Calculations on Ba1 O4 (C2/c, No. 15) with HSE12s yield a theoretical E$_{g}$ of 0.00 eV.
With DFT (r2SCAN), we obtain for the (100) surface of Cd2Zn3S3Se2 (Imm2) (4.0 Å film) a surface energy σ of 0.37 J/m2.
Calculations on a (100) slab of H4 Pd1 Rb2 (I4/mmm, No. 139) (12.0 Å thin film) with PBEsol+DMFT yield a highest long-lived on-site d-electron moment in the paramagnetic (PM) phase of 0.000 μ_B and a maximum instantaneous local moment of a d shell of 0.660 μ_B.
With hybrid DFT (HSE06), we obtain for a (001) slab of Au5 Cu6 Zn1 (Immm, No. 71) (5.9 Å thin film) (remark: doubtful) a near-Fermi-level density of states (DOS, window half-width ≈ 0.2 eV) of 0.308 states/eV per atom.
Calculations on Mn$_{\mathrm{Co}}$ in Co1 Fe2 (I4/mmm, No. 139) (substituted fraction x = 1/9) with PBEsol+DMFT yield a highest long-lived on-site d-electron moment in the paramagnetic (PM) phase of 2.620 μ_B and a maximum instantaneous local moment of a d shell of 3.089 μ_B.
With hybrid DFT (HSE06), we obtain for La2 Pd1 Zn1 (P2$_{1}$/m, No. 11) a near-Fermi-level density of states (DOS, window half-width ≈ 0.2 eV) of 0.699 states/eV per atom.
With N12-SX, we obtain for a (010) slab of Ca1 Rb2 S4 Zn2 (C2/m, No. 12) (7.9 Å thin film) a valence band maximum below the vacuum level of 4.77 eV.
Calculations on a (110) slab of Ir1 Ti2 V2 (I4/mmm, No. 139) (8.6 Å thin film) with DFT (r2SCAN) yield a vacuum work function of 4.55 eV.
With r2SCAN+D3(BJ)-ATM, we obtain for ordered PdSi$_{0.5}$Ge$_{2.5}$P$_{2}$ (P1, No. 1) a volume of 18.2 A^3/atom.
Calculations on Ti$_{\mathrm{Mo}}$ (next to 7 Mo, 6 Nb and 1 V) in Mo3 Nb1 V1 (C2/c, No. 15) (substituted fraction x = 1/18) with DFT (r2SCAN) yield a unit-cell parameter a of 4.444 angstrom, a unit-cell parameter b of 15.71 angstrom, a cell parameter along the c axis of 4.450 angstrom, an average distance from the dopant site to its 14 nearest neighbors of 2.932 angstrom and a lattice volume change on a per-atom basis of 0.039 %.
Calculations on Sb$_{\mathrm{Si}}$ in andalusite (Al$_{2}$SiO$_{5}$) (substituted fraction x = 1/4) with DFT (r2SCAN) yield a total magnetization of the cell of 1 μ_B.
With DFT-PBEsol, we obtain for ordered ZrIn$_{0.5}$Al$_{0.5}$ (P4/mmm, No. 123) a volume of 20.0 A^3/atom.
Calculations on Fe substituting for Ir in Nb2Ir2GaBi (Fdd2) (1 in 8) with SCAN+rVV10 yield a total magnetization of the cell of 1.001 μ_B and a largest local magnetic moment (spin contribution) of 1.349 μ_B.
Calculations on Cu substituting for Co in Mn6FeCo (P4/mmm) (1 in 4) with DFT-PBEsol (remark: doubtful) yield a near-Fermi-level density of states (DOS, window half-width ≈ 0.4 eV) of 1.137 states/eV per atom, a spin polarization near E$_{F}$ of 8.66 %, a total magnetization of the cell of 3.396 μ_B and a largest local magnetic moment (spin contribution) of 1.693 μ_B.
Calculations on Te substituting for Cu in orthorhombic CuGeO3 (Pmma) (1 in 8) with r2SCAN+D3(BJ) (remark: not the ground state; doubtful) yield a total magnetization of the cell of 7 μ_B.
With DFT (r2SCAN), we obtain for GdPd2Si (Pnma) a v$_{L}$ (polycrystal) of 4.595 km s⁻¹, a polycrystalline transverse sound velocity of 2.281 km s⁻¹ and a Θ$_{D}$ (elastic) of 291.8 K.